Computed values

With DFT-r2SCAN, we obtain for GaBiAg2S4 (space group #31) a 4d-projected electron count per Ag site in the occupied bands of 9.8, a silver 4d band centre (filled states only, valence band top at zero) of -2.87 eV, a 6s-projected electron count per Bi site in the occupied bands of 1.9, a bismuth 6s band centre (filled states only, valence band top at zero) of -10.47 eV, a 6p-projected electron count per Bi site in the occupied bands of 2.2 and a 4s-projected electron count per Ga site in the occupied bands of 1.0.

With DFT-r2SCAN, we obtain for Zn3Ni2La (space group #191) a R(450 nm) of 55 %, a R(550 nm) of 52 %, a R(633 nm) of 53 % and a R(650 nm) of 55 %.